Calculated properties

We ran DFT (LDA) on layered hexagonal (held flat) Ga0.75Sc0.25N with In on 8.33% of the cation sites (stress-free, one quasi-random Ga32Sc12In4N48 cell) (remark: the same calculation in HSE06 missed its lab check) and found that its computed bandgap energy (counting any defect levels) is 1.63 eV.
When lutetium-doped wurtzite AlN (16.7% of cation sites) ((0001) film, equibiaxial strain 0%, one SQS realization, cell contents Al₄₀Lu₈N₄₈) is calculated with DFT (LDA) (remark: the same calculation in HSE06 missed its lab check), the computed bandgap energy (counting any defect levels) is 3.75 eV.
When Hf-substituted perovskite SrTiO₃ (3 Hf on Ti sites per 8 formula units) (stress-free P1 structure, one SQS configuration) is calculated with DD-PBE0 on r2SCAN+rVV10 geometries (remark: not checked against measurements), the computed bandgap energy is 4.05 eV.
When polar orthorhombic (Pca21) ZrO2 with Al on 6.25% of the cation sites and compensating vacancies on 1.56% of the O sites ((111) film at +2% biaxial strain, one quasi-random Zr30Al2O63 cell, lowest unconstrained path found for polarization reversal in 32 formula units) is calculated with HSE06 on r2SCAN+rVV10 geometries (remark: the polar phase is strongly distorted), the computed bandgap energy (at the transition state) is 5.02 eV.
When zb-AlN:Sc with Sc on 29.2% of cation sites (fully relaxed, single Al₃₄Sc₁₄N₄₈ SQS) is calculated with DFT-PBEsol (remark: the same calculation in HSE06 missed its lab check), the computed bandgap energy (counting any defect levels) is 2.83 eV.
When (Y, Al) co-substituted perovskite SrTiO₃ (2 Y on Sr sites and 2 Al on Ti sites per 8 formula units) (stress-free P1 structure, one SQS configuration) is calculated with DD-PBE0 on r2SCAN+rVV10 geometries (remark: not checked against measurements), the computed bandgap energy is 3.79 eV.
We ran DFT-PBEsol on polar orthorhombic (Pca21) ZrO2 with Ge on 6.25% of the cation sites (clamped to the polar phase's (001) plane at +2% biaxial strain, in its own lowest orientation, one quasi-random Zr30Ge2O64 cell) (remark: not checked against measurements) and found that its computed bandgap energy (counting any defect levels) is 3.71 eV.
We ran DFT (LDA) on tetragonal (P42/nmc) ZrO2 with La on 12.5% of the cation sites and Ta on 12.5% of the cation sites (stress-free, one quasi-random Zr24La4Ta4O64 cell) (remark: not checked against measurements) and found that its computed bandgap energy (counting any defect levels) is 3.61 eV.
When o-HfO₂ (Pca2₁, polar) with 1.56% of O sites vacant and uncompensated (Hf₃₂O₆₃ simulation cell under stress-free conditions, homogeneous 180° switching with the roles of the ferroelectric and spacer layers reversed) is calculated with HSE06 on r2SCAN+rVV10 geometries (remark: another path to the same state is lower), the computed bandgap energy (at the transition state) is 2.85 eV.
When HfO₂:Y,Nb (3.12 and 3.12 cat%, respectively) in the monoclinic P21/c phase (fully relaxed, single Hf₃₀YNbO₆₄ SQS) is calculated with DFT-HSE06 (remark: not checked against measurements), the computed bandgap energy (counting any defect levels) is 4.58 eV.
When wurtzite AlN with Si on 12.5% of the cation sites and compensating vacancies on 4.17% of the cation sites (stress-free, one quasi-random Al40Si6N48 cell) is calculated with DFT-r2SCAN (remark: the same calculation in HSE06 missed its lab check), the computed bandgap energy (counting any defect levels) is 3.40 eV.
When wz-AlN:Zn,Si with 8.33% Zn and 8.33% Si as percentages of all cation sites (0 GPa, one Al₄₀Zn₄Si₄N₄₈ quasirandom supercell, spatially uniform +P to −P switching through P6_3/mmc) is calculated with HSE06 on r2SCAN+rVV10 geometries, the computed bandgap energy (at the transition state) is 4.33 eV.